Simulation summary

[CCSD(T)//ωB97X-D3(BJ)] gas-phase dissociative ionization e⁻ + As(NHMe)3 → As(NHMe)2⁺ + NHMe + 2 e⁻ (remark: not checked against measurements): thermochemical onset at 0 K = 8.68 eV
[rev-vdW-DF2] reaction Si3H8* → SiH3SiHSiH3* + H* on Si-terminated TaSi2(10-12) precovered with 7.9 CH3 per nm², lateral cell area: 1.53 nm² (remark: this method missed its lab check on clean surfaces' barriers; the surface itself rearranges; the layer rearranges into a higher form than its reference, and a lower one may exist; an adsorbed state may be short-lived; the layer has a lower arrangement that the search missed; the saddle has no imaginary mode on a rigid slab; counts from the reactant's rearranged layer; the top may be too high, as its layer is in a higher form than the reactant's; the saddle is mainly another motion than the bond's breaking; further bonds break past the saddle): E_TS − E(separately adsorbed products) = 1.97 eV
[DFT-r2SCAN] Si, complex formed by a substitutional selenium atom and a substitutional selenium atom, most stable geometry for each charge state: trace of the relaxation volume tensor for q = +2, E_F at the VBM = 12.2 Å3, relaxation volume for q = +2, E_F at the CBM = 6.5 Å3, formation energy shift per percent of tensile biaxial (001) strain, q = +2, at E_F = E_V = -93 meV/%, strain derivative of the defect formation energy for uniaxial stress along [110] (tensile strain positive), charge state +2, E_F at the VBM, minimum over defect orientations = -103 meV/%, strain coefficient of the formation energy (tension positive) for uniaxial loading along [110] with free lateral relaxation, most positive over orientations, charge +2, Fermi level at E_V = 15 meV/%
[r2SCAN+rVV10] hydroxylated α-cristobalite SiO2(101) (single silanols, 4.9 OH/nm²), band of the O-H stretch of OH bonded to Si (the higher in wavenumber of 2 such; one mode per cell) at the reacting site before the step La-O-H* + HfCl4 → La-O-HfCl3* + HCl (earlier: LaCp3 binds at O-H and loses Cp as CpH, then H2O replaces the grafted group's Cp with OH, releasing CpH (twice)), A_cell = 1.6 nm² (remark: not checked against measurements; other bonds also changed, which the equation doesn't show): absolute IR intensity A per cell (E-field perpendicular to the surface) = 46 km/mol
[r2SCAN+rVV10//rev-vdW-DF2] reaction MoCp2Cl* + AlH3Cl* → MoHCp2Cl* + AlH2Cl* on Mo(110) (remark: this method puts whole depositions too far uphill; an adsorbate's ring lies on the surface, and has nearly left its metal; a bond is so stretched that an adsorbate may be little more than its pieces): energy change of the surface reaction, each species adsorbed on its own = -0.52 eV
[RPBE on r2SCAN+rVV10 geometries] orthorhombic (Pca2_1) Hf0.5Zr0.5O2(001) ferroelectric capacitor with W(110) electrodes at zero bias, 8 cation planes thick, ordered alloy, bcc W strained to fit the film, abrupt single-domain model, polarization relative to cubic fluorite, Mo replacing the metal in the top electrode's first plane, P pointing toward the top interface (remark: not checked against measurements): shift of the top interface's electron barrier from the unmodified interface's = -0.38 eV
[DFT-PBEsol] Pb monomer on monolayer MoSe2 (remark: the same calculation in r2SCAN+rVV10 missed its lab check on metal adatoms): adatom adsorption energy E_ads (gas-phase atom as zero, negative if bound) = -1.082 eV
[DFT-r2SCAN] amorphous In-Ga-O with In:Ga = 1:5, O atom (bonded to 3 Ga; 3.58 Å from the defect) at an O vacancy (charge 0; the missing O was bonded to 3 Ga; nearest metals Ga at 1.5 Å, Ga at 1.8 Å, Ga at 2.4 Å, Ga at 2.9 Å and In at 3.6 Å) (remark: not checked against measurements; a learned potential made the glass; with the core hole its sign may differ): initial-state O 1s core-level binding energy shift relative to the O average in the defect-free film = -0.18 eV, initial-state O 1s core-level binding energy shift relative to the same atom in the defect-free structure = -0.16 eV
[optB88-vdW//rev-vdW-DF2] Cp adsorbed on Si-terminated PtSi(011) (axes b < a < c) precovered with 15.8 Si per nm², 1.58 nm² cell (remark: the same calculation in rev-vdW-DF2 missed its lab check on clean surfaces; the search may have missed a lower arrangement of the layer): energy of formation from CH4(g) and H2(g) = 4.60 eV, change in E_ads with respect to the pristine surface (positive = less strongly bound) = -0.22 eV
[RPBE//r2SCAN+rVV10] H-covered GaN(0001), reaction AlCH3(g) + H* → AlH(CH3)* (insertion in a surface bond) at a surface Ga atom, H on three top atoms in four, 1.05 nm² cell (remark: not checked against measurements; a higher saddle may lie on the way; a lower path may exist): activation energy from the adsorbed state = 3.04 eV, saddle-point energy relative to the separated reactants = 0.85 eV, reverse reaction barrier = 2.28 eV
[r2SCAN-D4//ωB97X-D3(BJ)] gaseous SbCl3(py), name: trichloro(pyridine)antimony (remark: not checked against measurements): IP_vert = 8.97 eV, first adiabatic ionization energy = 8.44 eV, VEA = 0.54 eV, adiabatic electron affinity (anion is a weakly bound complex of fragments) = 1.71 eV, vertical detachment energy of the anion (weakly bound fragments) = 3.65 eV
[rev-vdW-DF2//r2SCAN+rVV10] 2×1 dimer-reconstructed diamond(100) surface, one H per dimer atom, etch step (*C)2(*CH)CH + F(g) → (*C)2(*CH)C• + HF(g) (F• taking H), A = 1.01 nm² per surface cell (remark: not checked against measurements): ΔE_rxn (separated reactants → separated products) = -1.57 eV
[PBEsol on r2SCAN+rVV10 geometries] TiO2 in the rutile structure with Ti partially replaced by Bi and Ta (1 and 1, respectively, in 16 formula units), lowest-energy arrangement identified, zero stress, space group P1, ideal rutile cell setting with a ≤ b (remark: not checked against measurements; the rutile cell can't hold a distortion that may lower it): mean Born dynamical charge of tantalum in the a direction = 7.20 e, bb component of the Born effective charge tensor averaged over Ta sites = 7.16 e, mean Born effective charge Z*_cc of Ta = 8.91 e, mean Born dynamical charge of oxygen in the a direction = -3.08 e, bb component of the Born effective charge tensor averaged over O sites = -3.08 e, mean Born effective charge Z*_cc of O = -3.69 e
[DFT-r2SCAN] IrSi (iridium silicide) (Pnma, No. 62), cleavage along the (001) plane, MnP-type, b < a < c, cleaved between atomic layers 0.79 Å apart, both faces Si-terminated (remark: r2SCAN probably overstates the clean faces' magnetism): traction at a rigid opening displacement of 0.15 Å = 21.1 GPa, traction at a rigid opening displacement of 0.3 Å = 31.8 GPa, traction at a rigid opening displacement of 0.45 Å = 35.9 GPa, traction at a rigid opening displacement of 0.52 Å = 36.2 GPa, traction at a rigid opening displacement of 0.6 Å = 35.8 GPa, traction at a rigid opening displacement of 0.8 Å = 32.5 GPa
[harmonic transition-state theory on optB88-vdW//rev-vdW-DF2] elementary step N(CH3)2* → CH3NCH2* + H* on CoSi(100) (Co/Si termination, Si precoverage 12.8 nm⁻²), lateral cell area: 1.17 nm² (remark: the same calculation in rev-vdW-DF2 missed its lab check on clean surfaces' barriers; the barrier may be too high, as the path starts above the reactants' lowest state; the surface itself rearranges): log₁₀ of the forward rate constant k_f (s⁻¹) at 200 °C = -1.2, log₁₀ of the forward rate constant k_f (s⁻¹) at 300 °C = 1.3, log₁₀ of the forward rate constant k_f (s⁻¹) at 400 °C = 3.2
[r2SCAN+rVV10] ZrO2 with the monoclinic P21/c structure, Gd acceptors on 12.5% of the cation sublattice, O-site vacancies (3.12%) providing charge compensation, epitaxial constraint: polar phase (001), biaxial strain +2%, orientation of lowest energy for this phase, 1 SQS, Zr28Gd4O62: calculated density = 6.009 g/cc, effective IR-active phonon frequency = 332 1/cm
[r2SCAN+rVV10] Pbcn HfO2 (111) slab in vacuum (5 cation layers), Miller indices referred to a 4.9 × 5.7 × 5.2 Å cell, 2 H2O adsorbed per 48 Å² surface cell on each side (remark: this method missed its lab check; it may have no barrier to the lower form; only metastable): surface energy (mean of both faces, relative to the crystal and free H2O at 0 K) = 0.37 J m⁻²
[harmonic transition-state theory on r2SCAN+rVV10//rev-vdW-DF2] reaction Ni(EtCp)2* → Ni(cyclo[C(CHCH3)CHCHCHCH])(EtCp)* + H* on Ni/Si-terminated NiSi(111) precovered with 1.3 (EtCp) per nm², lateral cell area: 1.54 nm² (remark: the same calculation in rev-vdW-DF2 missed its lab check on clean surfaces' barriers; any barrier to entering the layer is left out): log₁₀ of the reaction probability per gas-surface collision at 300 °C, without blocking by the layer = 0.0
[RPBE on r2SCAN geometries] V2AlC (vanadium aluminum carbide) (P6_3/mmc, No. 194), rhodium hopping between interstitial positions (remark: not checked against measurements): activation energy for migration within the (001) plane = 0.24 eV, transition-state solution energy of Rh, highest saddle, vs. elemental bulk Rh = 2.16 eV
[transition-state theory on r2SCAN+rVV10] Cu adatom on Cu(1 ML)/Pt(111), pseudomorphic (remark: not checked against measurements; the program warned about an electronic state; the added element's arrangement is assumed; the prefactor is assumed, and may be tenfold off): per-path rate constant for adatom exchange with a surface atom at 25 °C = 3e+08 s⁻¹, per-path rate constant for adatom exchange with a surface atom at 100 °C = 1.8e+09 s⁻¹, per-path rate constant for adatom exchange with a surface atom at 250 °C = 1.5e+10 s⁻¹, per-path rate constant for adatom exchange with a surface atom at 400 °C = 4.6e+10 s⁻¹
[DFT-PBEsol] bare Ir(111), band of the C-H stretch of CH bonded to two C and Pt (2 modes per cell) at the reacting site after the step Pt(MeCp)Me3 → Pt(MeCp)Me2* + Me*, 1.0 nm² cell (remark: other bonds also changed, which the equation doesn't show; the product may have lower forms): average length of the bonds undergoing the stretching vibration = 1.094 Å
[DFT-r2SCAN] amorphous In-Ga-Zn oxide (In:Ga:Zn = 3:2:1), In atom (bonded to 6 O; 3.45 Å from the defect) at an O vacancy holding two H (charge 0; as two H on metals; the missing O was bonded to 1 In and 2 Ga; nearest metals Ga at 2.1 Å, In at 2.1 Å, Ga at 2.4 Å, Ga at 3.2 Å and In at 3.7 Å) (remark: not checked against measurements; a learned potential made the glass; with the core hole its sign may differ): initial-state In 1s core-level binding energy shift relative to the In average in the defect-free film = 0.15 eV, initial-state In 1s core-level binding energy shift relative to the same atom in the defect-free structure = 0.07 eV
[r2SCAN with semicore states] amorphous In-Ga-O with In:Ga = 1:2, O atom (bonded to 3 Ga at 1.85 to 1.96 Å) (the lower in coupling of 2 such), defect-free quenched configuration #4 (remark: such values missed their lab check; a learned potential made the glass): electric quadrupole coupling constant C_Q of the O-17 nucleus = 5.35 MHz
[r2SCAN ΔSCF on r2SCAN+rVV10 geometries] bare monoclinic ZrO2(-111), O atom (bonded to C; 2.9 Å above the adsorbate-free surface's top heavy atom; one of 2 alike) of intact adsorbed W(CO)6, coverage 0.75 per nm² (remark: its lab check passed, but had no case like this): O 1s binding energy (referenced to the vacuum level of the adsorbate-free surface, calibrated to one measured line) = 538.12 eV, XPS chemical shift of O 1s from the substrate component = 2.97 eV, initial-state component of the O 1s binding energy shift with respect to the substrate line = 2.20 eV, final-state component of the O 1s CLS (referenced to the substrate line) = 0.77 eV